1. InGa5Te6, nanosheet, +2.4% biaxial strain in its plane: r2SCAN mean distance to the closest neighbouring atom 2.598 Å, thickness d from the bottommost to the topmost atom 5.423 Å, smallest first-neighbour distance of indium 2.590 Å, maximum distance from In to its first-shell neighbors 2.854 Å
2. LaPb2TaO6 in C2/m, +2.4% biaxial strain in the (001) plane: MACE-MPA-0 (machine-learned potential) volume per atom 16 A^3/atom
3. zinc silicon nitride in P-6m2: LAK D(E) averaged from about 0.2 eV below to about 0.2 eV above EF 0.266 states/eV per atom, mean Fermi velocity ⟨vF⟩ 5.052 10⁵ m/s
4. Mg3CdZn2O6 in Pm: HSE06@PBE calculated lowest direct bandgap 2.908 eV
5. Li2PtPdZn4 in R-3m: MACE-MPA-0 (machine-learned potential) (remark: without LO-TO splitting) maximum zone-center phonon frequency (no LO-TO splitting) 347 cm⁻¹
6. B2 TiPd in Pm-3m: optB88-vdW formation energy from the elements -0.5 eV/atom
7. LiCuZr4Sb6 in I-42m, -3% uniaxial strain along [110]: PBEsol calculated band gap 0.0 eV
8. zirconium monotelluride in Fm-3m: PBE D(E) averaged from about 0.2 eV below to about 0.2 eV above EF 0.949 states/eV per atom
9. Mg4S2SeTe in Imma, Imma order with 62% unlike pairs: PET-OMat-S (machine-learned potential) Hill shear modulus 39.99 GPa, E_Hill 98.27 GPa, max. Γ phonon freq. (computed cell) 337.8 cm⁻¹, total energy with respect to the Cmmm-ordered phase -19.67 meV per atom
10. GeSn3O8 in P-4m2: TPSS (remark: doubtful: it includes the strain energy of another functional's geometry) formation energy from the elements -1.7 eV/atom
11. VCoB3 in Cmcm: PBE formation energy from the elements -0.6 eV/atom
12. SrCo2Al9 in P6/mmm: PBE magnetization M 0.0 μ_B/atom
13. Ba2ZrRuO6 in Fm-3m: PBE unit-cell parameter a 8.263 Å, ρ_calc 6.628 g/cm3, mean distance to the closest neighbouring atom 2.211 Å, smallest first-neighbour distance of ruthenium 2.023 Å, maximum distance from Ru to its first-shell neighbors 2.023 Å
14. mu-Nb7Co6, +2% biaxial strain in the (0001) plane: LDA D(E) averaged from about 0.4 eV below to about 0.4 eV above EF 1.072 states/eV per atom
15. hafnium ditelluride in P-3m1, at 4 GPa: LDA volume per atom 25 A^3/atom
16. HfTaNb2N4 in P2/m, at 5 GPa: r2SCAN D(E) averaged from about 0.2 eV below to about 0.2 eV above EF 0.374 states/eV per atom
17. GeSiN2O in Cm: HSEsol calculated band gap 4.8 eV
18. SnSi7C8 in Pm: PET-OMAD-S (machine-learned potential) formation energy from the elements -0.1 eV/atom
19. Ca4CBr4 in I4/mmm, on the lattice of Ca4CCl4: PBEsol (remark: doubtful) hole effective mass mh* harmonically averaged over directions 0.313 m₀
20. B2CS in R3m, +2.4% biaxial strain in the (11-20) plane, other dimensions held: PBEsol mean distance to the closest neighbouring atom 1.696 Å, smallest first-neighbour distance of carbon 1.587 Å, maximum distance from C to its first-shell neighbors 1.736 Å
21. Ag2NiSn in Pmn2_1, -1.6% biaxial strain in the (010) plane: PBEsol maximum distance from Ag to its first-shell neighbors 2.977 Å, lattice strain Δd/d0 of the (010) planes 2.524 %
22. W4S3Se4Te in P3m1, at 2 GPa: PET-OMat-S+D3(BJ) (machine-learned potential) volume per atom 19 A^3/atom
23. SrCa6Sn in P4/mmm: SevenNet-0 (machine-learned potential) volume per atom 38 A^3/atom
24. cubic strontium titanate in Pm-3m: r2SCAN ρ_calc 5.084 g/cm3, mean distance to the closest neighbouring atom 2.119 Å, unit-cell parameter a 3.913 Å, average distance from the Sr site to its 12 nearest neighbors 2.767 Å; vs experiment: density 5110 kg/m³, or 5.11 g/cm³ (298 K), a = 3.905 Å (cubic perovskite, bulk)
25. Ga2Cu in P4/mmm: PBE ρ_calc 6.548 g/cm3, mean distance to the closest neighbouring atom 2.557 Å, unit-cell parameter a 4.200 Å, unit-cell parameter c 2.919 Å, average distance from the Ga site to its 4 nearest neighbors 2.557 Å; vs experiment: a = 2.83, c = 5.84 Å (tetragonal, cell with 3 atoms)
26. LaTaO2Te2 in R-3m: SevenNet-l3i5 (machine-learned potential) bulk elastic modulus 111 GPa
27. In2GaAl2As5 in R3m, -2% biaxial strain in the (11-20) plane: CHGNet 0.3.0 (machine-learned potential) E_strained − E_unstrained 2.743 meV per atom, average of the two in-plane principal stresses (tension taken as positive) -0.890 GPa
28. In2NbSbO8 in Cm: PBEsol electron band mass 0.37 m₀
29. Mg2SSe in R3m: PBEsol (remark: doubtful) hole effective mass mh* harmonically averaged over directions 0.564 m₀
30. InGa3TeSe3 in P3m1: r2SCAN+D3(BJ)-ATM second-order elastic constant C13 9.16 GPa, second-order elastic constant C33 27.58 GPa, second-order elastic constant C44 8.09 GPa
31. TiWO5 in Pmn2_1, -1.6% biaxial strain in the (001) plane: PBE electron band mass 0.69 m₀
32. Co5Cu3 in P-6m2, +2.4% biaxial strain in the (0001) plane: PBE lattice strain Δd/d0 of the (0001) planes -1.511 %